First-principles data

| Compound | Space group | Case | Theory | Remark | Result |
|---|---|---|---|---|---|
| (101)-oriented α-cristobalite SiO2 with a single-silanol surface concentration of 4.9 × 10¹⁴ cm⁻² | - | O atom (in CH3AlClO3; bonded to 2 O) of the adsorbed product of the step O-AlMeCl* + O3 → O-AlCl(CH2-OOOH)* (earlier: AlMe2Cl monomer binds at O-H and loses Me as CH4), surface coverage 0.61 nm⁻² | HSE06 ΔSCF on r2SCAN+rVV10 geometries | its lab check passed, but had no case like this; the product may have lower forms; less sure, as electrons probably drifted into a level that the hole pulls down | binding energy Eb of the oxygen 1s level with respect to the vacuum level of the surface without adsorbates (calibrated to one measured line) 541.29 eV; EB(O 1s) − EB(substrate O 1s) 3.34 eV |
| AlN with dual cation substitution by Ca (16.7%) and Sn (16.7%) in the layered-hexagonal (h-BN-type) phase, layers held planar | - | zero external stress, random alloy modelled by one Al32Ca8Sn8N48 SQS | DFT (r2SCAN) | not checked against measurements | ΔE vs. wurtzite (B4) 257.5 meV per formula unit |
| Al3GaP4 | P-43m | substitutional indium on the aluminum site, ordered alloy | DD-RSH-CAM | - | only stable charge state 0.00 e |
| e⁻ + SiF3(hmds) → SiF3⁻ + hmds (gas-phase DEA) | - | hmds: bis(trimethylsilyl)amido | ωB97M-V//ωB97X-D3(BJ) | not checked against measurements | thermochemical onset at 0 K 2.91 eV |
| gaseous Co(allyl)(CO)2 | - | name: (allyl)dicarbonylcobalt | binary-encounter-Bethe (BEB) theory on G0W0 levels//ωB97X-D3(BJ) | not checked against measurements | ⟨σ_ion v⟩ for Maxwellian electrons at kT_e = 2 eV 7.8e-16 m³/s; ⟨σ_ion v⟩ for Maxwellian electrons at kT_e = 3 eV 4.6e-15 m³/s; ⟨σ_ion v⟩ for Maxwellian electrons at kT_e = 5 eV 2.5e-14 m³/s; ⟨σ_ion v⟩ for Maxwellian electrons at kT_e = 10 eV 1.2e-13 m³/s |
| V_O in a-In-Ga-Zn-O (In:Ga:Zn = 2:1:2) | - | - | DD-PBE0 | a learned potential made the glass; not checked against measurements; leaves out sites that trap nothing; some of its traps are shallow in r2SCAN, and may ionise in a larger cell | transition energy E(+2/0), standard deviation over sites, after any downhill jump in each charge state 0.36 eV |
| amorphous oxide of In and Zn in the atomic ratio 2:1 | - | O atom (bonded to 3 In; 3.65 Å from the defect) at an O vacancy holding one H (charge -1; as H on metal; the missing O was bonded to 3 In and 1 Zn; nearest metals In at 1.9 Å, In at 2.1 Å, In at 2.6 Å, Zn at 2.7 Å and In at 2.9 Å) | DFT (r2SCAN) | such values missed their lab check; a learned potential made the glass; it may ionize in a larger cell; metals trap two of the electrons, and in HSE06 such forms are almost never as stable as charge +1 | ¹⁷O C_Q 4.68 MHz; EFG tensor asymmetry 0.27 |
| isolated Au adatom on strained Ti(0001) (in-plane εxx = εyy = −1.5%) | - | - | DFT-PBEsol | the same calculation in r2SCAN+rVV10 missed its lab check on metal adatoms; the program warned about an electronic state | adsorption energy relative to the free atom (negative = bound) -4.708 eV |
| amorphous InGaZnO_x (In/Ga/Zn molar ratio 1/1/2) | - | O atom (bonded to 1 Ga and 2 Zn; 4.00 Å from the defect) at an O vacancy holding two H (charge 0; as two H on metals; the missing O was bonded to 1 Ga and 2 Zn; nearest metals Ga at 1.9 Å, Zn at 1.9 Å, Zn at 2.1 Å, Zn at 3.1 Å and Ga at 3.3 Å) | LAK on r2SCAN geometries | such values missed their lab check; a learned potential made the glass | ¹⁷O C_Q 3.78 MHz |
| H interstitial near the HfO2/GaAs(110) interface | - | 1.9 Å into the GaAs from interface 2, the lower (110) face of GaAs against HfO2, bonded to 1 As + 1 Ga at charge +1, bonded to 1 Ga at charge -1 | TASK | one site in one model; includes a wider rearrangement of the stack; not converged with the cell's size; its depth differs with its charge; the same calculation in HSE06 missed its lab check | defect effective U parameter centered on charge state 0 -1.21 eV |
| baddeleyite-type HfO2 | - | pair made of an oxygen-site vacancy and substitutional sulfur on the oxygen site, first O site 3-coordinate by Hf, mean 2.08 Å, second O site 3-coordinate by Hf, mean 2.08 Å, spin-only moments 0 μB (charge 0) and 1 μB (charge -1), charge 0 in a higher-lying local minimum | HISS | one charge is never the lowest (negative U) | offset ΔQ of the potential energy curve minima for charge states 0 and -1 2.95 amu^½ Å; maximum ionic displacement between the 0 and -1 charge states 0.17 Å |
| bare Ag(111) | - | ordered monolayer of the phosphonic acid C12H27O3P (R-PO(OH)2 → RPO3* + H2, R = dodecyl), 3.47 molecules per nm², 1 per cell | BEEF-vdW on rev-vdW-DF2 geometries | this kind of calculation missed its lab check; such changes were mostly too negative | WF shift vs. uncoated substrate 0.39 eV |